Simulation summary

r²SCAN predicts that an In atom (neighbours O at 2.07, 2.08, 2.12, 2.24 and 2.34 Å; nearest metal Zn at 3.00 Å; 2.47 Å from the defect) at an O vacancy with one H 3.5 Å away (charge 0; as H on metal; the missing O was bonded to 2 In, 1 Ga and 1 Zn; the metals nearest to the vacant site are Zn at 1.9 Å, In at 1.9 Å, Zn at 2.7 Å, In at 2.7 Å and In at 3.5 Å) in amorphous In-Ga-Zn oxide (In:Ga:Zn = 4:1:1) (remark: not checked against measurements; a learned potential made the glass; it may ionize in a larger cell; this method's Ga and In couplings were 30 to 70% too small in two measured radicals; the isotropic part lacks core polarization; this form is never the stable one in HSE06) has an isotropic hyperfine interaction with the indium-115 nucleus of 57.2 MHz, an A$_{min}$(¹¹⁵In) (hyperfine principal value of smallest magnitude) of 53.5 MHz, a second-strongest principal hyperfine coupling to the indium-115 nucleus of 54.2 MHz and a largest-magnitude eigenvalue of the In-115 hyperfine matrix of 63.9 MHz.
r²SCAN gives an In atom (neighbours O at 2.12, 2.13, 2.15, 2.19, 2.36 and 2.53 Å; nearest metal In at 3.02 Å; 4.49 Å from the defect) at an O vacancy with one H 3.1 Å away (charge 0; as H on metal; the missing O was bonded to 2 In and 2 Ga; the metals nearest to the vacant site are Zn at 2.2 Å, In at 2.2 Å, In at 2.3 Å, In at 2.5 Å and Ga at 3.6 Å) in amorphous In-Ga-Zn oxide (In:Ga:Zn = 3:2:1) (remark: not checked against measurements; a learned potential made the glass; it may ionize in a larger cell; this method's Ga and In couplings were 30 to 70% too small in two measured radicals; the isotropic part lacks core polarization; this form is never the stable one in HSE06) an isotropic hyperfine interaction with the indium-115 nucleus of 186 MHz, an A$_{min}$(¹¹⁵In) (hyperfine principal value of smallest magnitude) of 184 MHz, a second-strongest principal hyperfine coupling to the indium-115 nucleus of 184 MHz and a largest-magnitude eigenvalue of the In-115 hyperfine matrix of 188 MHz.
r²SCAN predicts that an In atom (neighbours O at 2.11, 2.18, 2.20, 2.21, 2.25 and 2.64 Å; nearest metal Zn at 3.24 Å; 3.97 Å from the defect) at an O vacancy with one H 2.3 Å away (charge 0; as H on metal; the missing O was bonded to 4 In; the metals nearest to the vacant site are In at 1.9 Å, In at 2.3 Å, In at 2.6 Å, In at 2.8 Å and In at 3.5 Å) in amorphous indium gallium zinc oxide with an atomic ratio of In:Ga:Zn = 2:1:1 (remark: not checked against measurements; a learned potential made the glass; this method's Ga and In couplings were 30 to 70% too small in two measured radicals; the isotropic part lacks core polarization; this form is never the stable one in HSE06) has an isotropic hyperfine interaction with the indium-115 nucleus of 68.3 MHz, an A$_{min}$(¹¹⁵In) (hyperfine principal value of smallest magnitude) of 67.2 MHz, a second-strongest principal hyperfine coupling to the indium-115 nucleus of 67.4 MHz and a largest-magnitude eigenvalue of the In-115 hyperfine matrix of 70.2 MHz.
LAK on r²SCAN geometries gives an In atom (neighbours O at 2.04, 2.07 and 2.20 Å; nearest metal Ga at 3.03 Å; 1.58 Å from the defect) with the most spin in its sphere at an O vacancy with one H 3.2 Å away (charge 0; as H on metal; the missing O was bonded to 1 In and 2 Ga; the metals nearest to the vacant site are In at 1.6 Å, Ga at 2.0 Å, Ga at 2.7 Å, Ga at 3.5 Å and In at 3.7 Å) in In-Ga-O in the amorphous phase (In:Ga at. ratio 1:1) (remark: not checked against measurements; a learned potential made the glass; the isotropic part lacks core polarization; this form is never the stable one in HSE06) an isotropic hyperfine interaction with the indium-115 nucleus of 5083 MHz, an A$_{min}$(¹¹⁵In) (hyperfine principal value of smallest magnitude) of 4965 MHz, a second-strongest principal hyperfine coupling to the indium-115 nucleus of 4968 MHz and a largest-magnitude eigenvalue of the In-115 hyperfine matrix of 5316 MHz.
HSE06 on r²SCAN geometries predicts that an In atom (neighbours O at 2.05, 2.07, 2.25, 2.33, 2.42 and 2.45 Å; nearest metal Ga at 3.09 Å; 3.94 Å from the defect) at an O vacancy (charge +1; the missing O was bonded to 2 In and 1 Ga; nearest metals Ga at 1.8 Å, In at 2.1 Å, In at 2.3 Å, In at 3.2 Å and Ga at 3.3 Å) in In-Ga-O in the amorphous phase (In:Ga at. ratio 2:1) (remark: not checked against measurements; a learned potential made the glass; the structure isn't a minimum in HSE06; it may ionize in a larger cell; this method's Ga and In couplings were 30 to 70% too small in two measured radicals; the isotropic part lacks core polarization; this form is never the stable one in HSE06) has an isotropic hyperfine interaction with the indium-115 nucleus of 161 MHz, an A$_{min}$(¹¹⁵In) (hyperfine principal value of smallest magnitude) of 161 MHz, a second-strongest principal hyperfine coupling to the indium-115 nucleus of 161 MHz and a largest-magnitude eigenvalue of the In-115 hyperfine matrix of 162 MHz.
r²SCAN gives an In atom (neighbours O at 1.99, 2.09, 2.13, 2.32 and 2.36 Å; nearest metal Zn at 3.10 Å; 4.96 Å from the defect) at an O vacancy with one H 2.3 Å away (charge 0; as H on metal; the missing O was bonded to 2 Ga and 1 Zn; the metals nearest to the vacant site are Ga at 1.6 Å, Zn at 2.6 Å, Ga at 2.9 Å, Zn at 3.4 Å and Ga at 3.4 Å) in amorphous indium gallium zinc oxide with an atomic ratio of In:Ga:Zn = 2:3:1 (remark: not checked against measurements; a learned potential made the glass; this method's Ga and In couplings were 30 to 70% too small in two measured radicals; the isotropic part lacks core polarization; this form is never the stable one in HSE06) an isotropic hyperfine interaction with the indium-115 nucleus of 27.5 MHz, an A$_{min}$(¹¹⁵In) (hyperfine principal value of smallest magnitude) of 27.2 MHz, a second-strongest principal hyperfine coupling to the indium-115 nucleus of 27.5 MHz and a largest-magnitude eigenvalue of the In-115 hyperfine matrix of 27.8 MHz.
LAK on r²SCAN geometries predicts that an In atom (neighbours O at 2.02, 2.05, 2.10, 2.13 and 2.59 Å; nearest metal Ga at 3.15 Å; 7.07 Å from the defect) at an O vacancy holding one H (charge 0; as H on metal; the missing O was bonded to 1 In, 1 Ga and 1 Zn; nearest metals Zn at 2.3 Å, Ga at 2.4 Å, In at 2.6 Å, Ga at 2.9 Å and Zn at 3.1 Å) in amorphous indium gallium zinc oxide with an atomic ratio of In:Ga:Zn = 1:4:1 (remark: not checked against measurements; a learned potential made the glass; the isotropic part lacks core polarization; this form is never the stable one in HSE06) has an isotropic hyperfine interaction with the indium-115 nucleus of 50.8 MHz, an A$_{min}$(¹¹⁵In) (hyperfine principal value of smallest magnitude) of 49.6 MHz, a second-strongest principal hyperfine coupling to the indium-115 nucleus of 50.0 MHz and a largest-magnitude eigenvalue of the In-115 hyperfine matrix of 52.9 MHz.
LAK on r²SCAN geometries gives an In atom (neighbours O at 2.03, 2.03, 2.13, 2.14 and 2.63 Å; nearest metal In at 3.36 Å; 5.6 Å from the defect) at an O vacancy holding one H (charge 0; as H on metal; the missing O was bonded to 2 Ga and 1 Zn; nearest metals Ga at 1.8 Å, Ga at 1.8 Å, In at 3.0 Å, Zn at 3.1 Å and Zn at 4.0 Å) in a-InGaZnO$_{4}$ (low density, 5.24 g/cc) (remark: not checked against measurements; a learned potential made the glass; the isotropic part lacks core polarization; this form is never the stable one in HSE06) an isotropic hyperfine interaction with the indium-115 nucleus of 21.6 MHz, an A$_{min}$(¹¹⁵In) (hyperfine principal value of smallest magnitude) of 20.2 MHz, a second-strongest principal hyperfine coupling to the indium-115 nucleus of 21.2 MHz and a largest-magnitude eigenvalue of the In-115 hyperfine matrix of 23.4 MHz.
HSE06 on r²SCAN geometries predicts that an In atom (neighbours O at 2.15, 2.18, 2.20, 2.21, 2.38 and 2.40 Å; nearest metal Ga at 3.11 Å; 4.97 Å from the defect) at an O vacancy with one H 2.6 Å away (charge 0; as H on metal; the missing O was bonded to 2 In and 1 Ga; the metals nearest to the vacant site are Ga at 1.9 Å, In at 2.3 Å, In at 2.3 Å, Ga at 3.0 Å and In at 3.4 Å) in In-Ga-O in the amorphous phase (In:Ga at. ratio 3:1) (remark: not checked against measurements; a learned potential made the glass; this method's Ga and In couplings were 30 to 70% too small in two measured radicals; the isotropic part lacks core polarization; this form is never the stable one in HSE06) has an isotropic hyperfine interaction with the indium-115 nucleus of 37.4 MHz, an A$_{min}$(¹¹⁵In) (hyperfine principal value of smallest magnitude) of 36.2 MHz, a second-strongest principal hyperfine coupling to the indium-115 nucleus of 36.7 MHz and a largest-magnitude eigenvalue of the In-115 hyperfine matrix of 39.1 MHz.
HSE06 on r²SCAN geometries predicts that an In atom (neighbours O at 2.03, 2.19, 2.32, 2.34 and 2.37 Å; nearest metal Ga at 3.19 Å; 1.83 Å from the defect) at an O vacancy (charge +1; the missing O was bonded to 1 In and 2 Ga; nearest metals Ga at 1.6 Å, In at 1.8 Å, Ga at 2.6 Å, Ga at 3.3 Å and In at 3.4 Å) in amorphous In-Ga oxide (In:Ga = 1:2) (remark: not checked against measurements; a learned potential made the glass; this method's Ga and In couplings were 30 to 70% too small in two measured radicals; the isotropic part lacks core polarization; this form is never the stable one in HSE06) has an isotropic hyperfine interaction with the indium-115 nucleus of 1220 MHz, an A$_{min}$(¹¹⁵In) (hyperfine principal value of smallest magnitude) of 1160 MHz, a second-strongest principal hyperfine coupling to the indium-115 nucleus of 1165 MHz and a largest-magnitude eigenvalue of the In-115 hyperfine matrix of 1335 MHz.
LAK on r²SCAN geometries predicts that an In atom (neighbours O at 2.09, 2.14, 2.14 and 2.14 Å; nearest metal Ga at 3.13 Å; 1.73 Å from the defect) with the most spin in its sphere at an O vacancy with one H 3.7 Å away (charge 0; as H on metal; the missing O was bonded to 1 In and 2 Ga; the metals nearest to the vacant site are In at 1.7 Å, Ga at 1.8 Å, In at 2.7 Å, Ga at 2.8 Å and Ga at 3.2 Å) in amorphous indium gallium zinc oxide with an atomic ratio of In:Ga:Zn = 1:2:1 (remark: not checked against measurements; a learned potential made the glass; it may ionize in a larger cell; the isotropic part lacks core polarization; this form is never the stable one in HSE06) has an isotropic hyperfine interaction with the indium-115 nucleus of 2169 MHz, an A$_{min}$(¹¹⁵In) (hyperfine principal value of smallest magnitude) of 2104 MHz, a second-strongest principal hyperfine coupling to the indium-115 nucleus of 2107 MHz and a largest-magnitude eigenvalue of the In-115 hyperfine matrix of 2297 MHz.
LAK on r²SCAN geometries gives the metal with the most spin at an O vacancy (charge +1) in amorphous indium gallium zinc oxide with an atomic ratio of In:Ga:Zn = 5:1:6 (remark: not checked against measurements; a learned potential made the glass; the isotropic part lacks core polarization; such forms are almost never the stable ones; most sites may ionize in a larger cell; some sites aren't minima in HSE06; some sites have a separate and much higher structure than the next lower charge's) an isotropic ¹¹⁵In hyperfine coupling, mean over 11 sites where that is In of 2804 MHz, an A$_{iso}$(¹¹⁵In) (min. of 11 sites where that metal is In) of 1300 MHz, an isotropic hyperfine coupling constant (hfcc) of indium-115, maximum for the 11 sites in which that atom is indium of 4748 MHz, a ¹¹⁵In isotropic hyperfine constant a$_{iso}$, 1σ over 11 sites where that metal is In of 1029 MHz and an isotropic part of the ¹¹⁵In hyperfine tensor, mean for the 7 sites bonded to 4 O of 2304 MHz.
HSE06 on r²SCAN geometries predicts that an In atom (neighbours O at 2.01, 2.03, 2.24 and 2.43 Å; nearest metal In at 2.99 Å; 3.12 Å from the defect) with the most spin in its sphere at an O vacancy holding one H (charge 0; as H on metal; the missing O was bonded to 3 In; nearest metals In at 2.1 Å, In at 2.1 Å, In at 2.2 Å, In at 3.1 Å and Zn at 3.5 Å) in amorphous In-Zn oxide (In:Zn = 5:1) (remark: not checked against measurements; a learned potential made the glass; the structure isn't a minimum in HSE06; it may ionize in a larger cell; this method's Ga and In couplings were 30 to 70% too small in two measured radicals; the isotropic part lacks core polarization; this form is never the stable one in HSE06) has an isotropic hyperfine interaction with the indium-115 nucleus of 2948 MHz, an A$_{min}$(¹¹⁵In) (hyperfine principal value of smallest magnitude) of 2854 MHz, a second-strongest principal hyperfine coupling to the indium-115 nucleus of 2858 MHz and a largest-magnitude eigenvalue of the In-115 hyperfine matrix of 3132 MHz.
LAK on r²SCAN geometries gives an In atom (neighbours O at 2.08, 2.15, 2.22, 2.24 and 2.62 Å; nearest metal In at 3.13 Å; 3.65 Å from the defect) with the most spin in its sphere at an O vacancy (charge +1; the missing O was bonded to 3 In; nearest metals In at 2.2 Å, In at 2.3 Å, In at 2.8 Å, Zn at 3.6 Å and In at 3.7 Å) in amorphous In-Ga-Zn oxide (In:Ga:Zn = 10:1:1) (remark: not checked against measurements; a learned potential made the glass; it may ionize in a larger cell; the isotropic part lacks core polarization; this form is never the stable one in HSE06) an isotropic hyperfine interaction with the indium-115 nucleus of 2865 MHz, an A$_{min}$(¹¹⁵In) (hyperfine principal value of smallest magnitude) of 2801 MHz, a second-strongest principal hyperfine coupling to the indium-115 nucleus of 2805 MHz and a largest-magnitude eigenvalue of the In-115 hyperfine matrix of 2989 MHz.
HSE06 on r²SCAN geometries predicts that an In atom (neighbours O at 1.99, 2.07 and 2.10 Å; nearest metal In at 2.99 Å; 2.8 Å from the defect) at an O vacancy holding one H (charge 0; as H on metal; the missing O was bonded to 3 In; nearest metals In at 2.1 Å, In at 2.2 Å, In at 2.8 Å, In at 2.9 Å and In at 3.5 Å) in amorphous In-Zn oxide (In:Zn = 2:1) (remark: not checked against measurements; a learned potential made the glass; the structure isn't a minimum in HSE06; this method's Ga and In couplings were 30 to 70% too small in two measured radicals; the isotropic part lacks core polarization; this form is never the stable one in HSE06) has an isotropic hyperfine interaction with the indium-115 nucleus of 1741 MHz, an A$_{min}$(¹¹⁵In) (hyperfine principal value of smallest magnitude) of 1667 MHz, a second-strongest principal hyperfine coupling to the indium-115 nucleus of 1673 MHz and a largest-magnitude eigenvalue of the In-115 hyperfine matrix of 1884 MHz.
HSE06 on r²SCAN geometries gives an In atom (neighbours O at 2.02, 2.03, 2.12, 2.15 and 2.44 Å; nearest metal In at 3.17 Å; 4.7 Å from the defect) at an O vacancy holding one H (charge 0; as H on metal; the missing O was bonded to 2 In and 2 Zn; nearest metals Zn at 1.8 Å, In at 2.1 Å, Zn at 2.5 Å, In at 2.5 Å and Zn at 3.7 Å) in amorphous indium gallium zinc oxide with an atomic ratio of In:Ga:Zn = 3:1:1 (remark: not checked against measurements; a learned potential made the glass; it may ionize in a larger cell; this method's Ga and In couplings were 30 to 70% too small in two measured radicals; the isotropic part lacks core polarization; this form is never the stable one in HSE06) an isotropic hyperfine interaction with the indium-115 nucleus of 106 MHz, an A$_{min}$(¹¹⁵In) (hyperfine principal value of smallest magnitude) of 102 MHz, a second-strongest principal hyperfine coupling to the indium-115 nucleus of 103 MHz and a largest-magnitude eigenvalue of the In-115 hyperfine matrix of 115 MHz.
r²SCAN gives an In atom (neighbours O at 2.16, 2.22, 2.27 and 2.30 Å; nearest metal In at 3.10 Å; 3.08 Å from the defect) with the most spin in its sphere at an O vacancy holding one H (charge 0; as H on metal; the missing O was bonded to 1 In and 3 Zn; nearest metals Zn at 1.8 Å, Zn at 2.3 Å, Zn at 2.3 Å, In at 3.1 Å and Zn at 3.6 Å) in amorphous indium gallium zinc oxide with an atomic ratio of In:Ga:Zn = 2:1:2 (remark: not checked against measurements; a learned potential made the glass; this method's Ga and In couplings were 30 to 70% too small in two measured radicals; the isotropic part lacks core polarization; this form is never the stable one in HSE06) an isotropic hyperfine interaction with the indium-115 nucleus of 5479 MHz, an A$_{min}$(¹¹⁵In) (hyperfine principal value of smallest magnitude) of 5392 MHz, a second-strongest principal hyperfine coupling to the indium-115 nucleus of 5397 MHz and a largest-magnitude eigenvalue of the In-115 hyperfine matrix of 5650 MHz.
HSE06 on r²SCAN geometries predicts that an In atom (neighbours O at 2.03, 2.06 and 2.10 Å; nearest metal Zn at 2.70 Å; 3.54 Å from the defect) with the most spin in its sphere at an O vacancy holding one H (charge 0; as H on metal; the missing O was bonded to 2 In and 1 Zn; nearest metals Zn at 1.8 Å, In at 1.8 Å, In at 3.3 Å, Ga at 3.5 Å and In at 3.5 Å) in amorphous indium gallium zinc oxide with an atomic ratio of In:Ga:Zn = 4:2:3 (remark: not checked against measurements; a learned potential made the glass; it may ionize in a larger cell; this method's Ga and In couplings were 30 to 70% too small in two measured radicals; the isotropic part lacks core polarization; this form is never the stable one in HSE06) has an isotropic hyperfine interaction with the indium-115 nucleus of 4843 MHz, an A$_{min}$(¹¹⁵In) (hyperfine principal value of smallest magnitude) of 4749 MHz, a second-strongest principal hyperfine coupling to the indium-115 nucleus of 4752 MHz and a largest-magnitude eigenvalue of the In-115 hyperfine matrix of 5029 MHz.